Computed values

hafnon (HfSiO₄), vacancy on the Si sublattice, μ_tot(q = +1) = 3 μB, μ_tot(q = 0) = 2 μB by HSE (remark: the same atoms are lower as another defect; the spin is unsure) -> E(+/0) - E_VBM 1.60 eV, E_CBM - E(+/0) 5.64 eV
dissociation of adsorbed Zr(CH₂)(CH₃) into adsorbed Zr(CH₃) and CH₂ on Si-terminated ZrSi₂(021) (lattice parameters c < a < b) by r2SCAN+rVV10//rev-vdW-DF2 (remark: this method puts whole depositions too far uphill) -> reaction energy at infinite separation of the adsorbed species 0.35 eV
reaction Ge(SH)(g) + e⁻ → Ge(g) + SH⁺(g) + 2e⁻ by CCSD(T)//ωB97X-D3(BJ) (remark: not checked against measurements; an atom's spin-orbit lowering may be too small) -> thermochemical threshold Eth(0 K) 13.61 eV
the rock-salt TaC(001) / bcc Mo(110) junction, listed from the bottom up, matched at 5:7 surface cells, strained by up to 0.6%, each crystal's close-packed rows turned from the last one's by 9° by LAK + Landauer transport (remark: the same calculation in r2SCAN missed its lab check on sharp joins of pure metals; an idealized interface) -> area-specific resistance 1.60 fΩ m², mean electron reflection coefficient for incidence from the bottom TaC layer 58.3 %, ⟨R⟩ for electrons impinging from the top Mo lead 65.4 %, specific Landauer conductance (per unit area) 0.3864 ×10¹⁵ S/m²